{"formula": "ordered Hf₀.₂Ti₀.₈C", "sg": "I4/m, no. 87", "case": "(001) surface, 8.7 Å thick", "xc": "HSE", "remark": "doubtful: it includes the strain energy of another functional's geometry", "specific surface energy [J m-2]": 1.8}
{"formula": "TiCuAl₂", "sg": "R-3m, no. 166", "case": "(11-20) surface, 4.2 Å thick", "xc": "PET-OMAD-S (machine-learned potential)", "specific surface energy [J m-2]": 1.5}
{"formula": "BeCu", "sg": "Pm-3m, no. 221", "case": "(110) surface, 9.4 Å thick", "xc": "LDA", "remark": "doubtful: it includes the strain energy of another functional's geometry", "specific surface energy [J m-2]": 2.2}
{"formula": "VSiO₃", "sg": "C2/c, no. 15", "case": "(001) surface, 7.4 Å thick", "xc": "r²SCAN", "remark": "not the ground state", "specific surface energy [J m-2]": 1.4}
{"formula": "TaMn₂Ge", "sg": "Fm-3m, no. 225", "case": "(110) surface, 4.2 Å thick", "xc": "r2SCAN+rVV10", "specific surface energy [J m-2]": 1.9}
{"formula": "Rb₂NiH₄", "sg": "I4/mmm, no. 139", "case": "(100) surface, 8.8 Å thick", "xc": "r²SCAN", "specific surface energy [J m-2]": 0.3}
{"formula": "TiTaAl", "sg": "P6₃/mmc, no. 194", "case": "(10-10) surface, 11.8 Å thick", "xc": "GGA-PBEsol", "specific surface energy [J m-2]": 2.6}
{"formula": "La2RuPd", "sg": "Fm-3m", "case": "(110) surface, 7.5 Å film", "xc": "GGA-PBEsol", "specific surface energy [J m-2]": 1.0}
{"formula": "Mg2ZrRh", "sg": "P4mm", "case": "(110) surface, 6.9 Å film", "xc": "PET-MAD-S 1.6 (machine-learned potential)", "specific surface energy [J m-2]": 1.3}
{"formula": "SrMgAgZn", "sg": "R3m, no. 160", "case": "(11-20) surface, 4.7 Å thick", "xc": "BEEF-vdW", "remark": "doubtful: it includes the strain energy of another functional's geometry", "specific surface energy [J m-2]": 0.6}
{"formula": "HfNbCSn", "sg": "P6₃mc, no. 186", "case": "(10-10) surface, 8.4 Å thick", "xc": "GGA-PBEsol", "specific surface energy [J m-2]": 2.5}
{"formula": "SrMnZrN₃", "sg": "P2₁/m, no. 11", "case": "(001) surface, 14.6 Å thick", "xc": "MACE-MPA-0 (machine-learned potential)", "specific surface energy [J m-2]": 1.2}